Calculated properties

Crystal; Space group; Case; Functional; Remark; Result
In5Al2N2P5; Imm2; neutral aluminum vacancy defect (next to 4 P), 28-atom supercell; HSE06; doubtful; "net spin moment of the cell 0.000 μB; largest spin moment on one atom 0.000 μB"
Al6P2As3Sb; Pmm2; neutral arsenic antisite on the aluminum site (site 4 of 6), 24-atom supercell; PBEsol; -; "mean outward shift of the defect site's first shell of neighbours 0.114 Å; largest shift of a host atom 0.124 Å"